Simulation summary

When RbAlPH(11-20) [P63mc] (7.9 Å film) is calculated with HSE06, the calculated smallest valence-to-conduction band gap at the same k-point is 2.571 eV.
We ran r2SCAN on Mg3SSe2 [Cc] and found that its enthalpy of formation is -1.53 eV per atom.
When CaScPt2Ga2 [P-3m1] is calculated with MS-PBEl, the density of states within about 0.4 eV of the Fermi energy is 0.562 states/eV per atom.
We ran PET-MAD-S 1.6 (machine-learned potential) on Ag2SbS3(010) [Imm2] (11.8 Å film) (remark: doubtful: the cells may differ in a second way, such as a distortion that only some of them made, so their differences needn't come from the stated change) and found that its surface energy γ is 0.25 J m⁻².
We ran PBEsol on Zn3HgSSeTe2 [Fmm2] and found that its hole effective mass m_h* harmonically averaged over directions is 0.106 m_e and its ΔE_mix vs. P-4m2 Zn4SSeTe2 and P-4m2 Hg4SSeTe2 is 6.896 meV/atom.
We ran PET-MAD-S 1.6 (machine-learned potential) on RbK2P(110) [Fm-3m] (16.8 Å film) and found that its surface energy γ is 0.28 J m⁻².
When MoCo2Pt(100) [I-4m2] (5.5 Å film) is calculated with EAM (force field), the surface energy γ is 2.26 J m⁻².
When Cu4InSn2Bi [Pmm2] is calculated with LDA, the density of states within about 0.4 eV of the Fermi energy is 0.342 states/eV per atom.
When HfIrCoAl(110) [F-43m] (4.3 Å film) is calculated with HSE06, the calculated band gap is 0.00 eV.
When the (110) surface of V3W [Fm-3m] (10.6 Å film) is calculated with r²SCAN-L, the density of states within about 0.2 eV of the Fermi energy is 1.319 states/eV per atom.
We ran PBEsol on Cs2PdH6 [Fm-3m] and found that its volume per atom is 19.4 Å3/atom.
We ran r2SCAN on Cr4ZnC2P [P-6m2] and found that its density of states within about 0.4 eV of the Fermi energy is 0.845 states/eV per atom.
We ran r2SCAN on the (11-20) surface of Ba2SnTe3 [P-3m1] (9.5 Å film) and found that its ionization energy is 4.08 eV.
When Ge4SeTe3 [Pm] is calculated with rVV10, the volume per atom is 28.4 Å3/atom.
We ran HSE06 on La2Zn4InGa3 [P-4m2] and found that its density of states within about 0.4 eV of the Fermi energy is 0.233 states/eV per atom.
When Nb substituting for Ta (site 2 of 2) in HfZrTa2Se8 [Cm] (1 in 4) is calculated with SevenNet-l3i5 (machine-learned potential) (remark: doubtful: it includes the strain energy of another functional's geometry), the energy of substitution is -0.03 eV.
When Ta_{W} in WRh3 [P63/mmc] (1 in 6) is calculated with PET-OMAD-S (machine-learned potential), the energy of substitution is -1.34 eV.
When LaYAgCu [F-43m] is calculated with PET-OMAD-S (machine-learned potential) (remark: without LO-TO splitting), the highest optical phonon frequency at Γ is 128 1/cm.
We ran vdW-DF2 on a neutral Ni vacancy (next to 8 Al, 5 Ni and 1 Ru) in RuCo2Ni3Al6 [Pmm2] (24-atom cell) and found that its density of states within about 0.4 eV of the Fermi energy is 0.433 states/eV per atom and its DOS spin polarization near E_F is 2.99 %.
We ran r2SCAN on L12 NbRh3 and found that its a-axis length is 3.866 Å. Measurements on it find a = 3.865 Å (L1_2).
When C15 TiCo2 [Fd-3m] is calculated with r2SCAN, the density of states within about 0.4 eV of the Fermi energy is 1.322 states/eV per atom.
We ran HSE06 on neutral Vac_{Co} in monoclinic Sr2CoWO6 (40-atom cell) and found that its density of states within about 0.4 eV of the Fermi energy is 0.053 states/eV per atom and its DOS spin polarization near E_F is -100 %.
We ran r2SCAN on YSc2In2N5(110) [I4/mmm] (9.3 Å film) and found that its calculated smallest valence-to-conduction band gap at the same k-point is 0.597 eV.
When a two-dimensional crystal of Nb2CSe2 [R-3m] (3 layers) is calculated with r²SCAN+D3(BJ) (remark: doubtful: the differences between the cells may be largely numerical noise or rounding), the electron work function is 5.17 eV.
We ran SOGGA on P substituting for C in SnSi4CGe4 [I-4m2] (1 in 5) (remark: doubtful: it includes the strain energy of another functional's geometry) and found that its energy of substitution is -3.25 eV.
We ran PBEsol on Ba2TlPCl2(11-20) [P-6m2] (6.7 Å film) and found that its ionization energy is 2.76 eV.
When TiPd4 [I4/m] is calculated with HSE06, the density of states within about 0.2 eV of the Fermi energy is 0.727 states/eV per atom.
When neutral Vac_{Ru} in SrLaRu2Si2 [P4mm] (24-atom cell) is calculated with r2SCAN, the density of states within about 0.4 eV of the Fermi energy is 0.628 states/eV per atom.
We ran PET-OMat-S (machine-learned potential) on Sn_{Ta} (14-fold site) in Ta5Al3 [Fmmm] (1 in 20) and found that its energy of substitution is 1.43 eV.
We ran r2SCAN on VAu [P21/m] and found that its shortest interatomic contact is 2.473 Å.
We ran LDA on a sheet of TaSn3S8 [C2/m] (1 layer) and found that its density of states within about 0.2 eV of the Fermi energy is 0.147 states/eV per atom.
When Te_{I} in a sheet of AcFI2 (1 in 18) is calculated with PBEsol, the electron work function is 5.93 eV.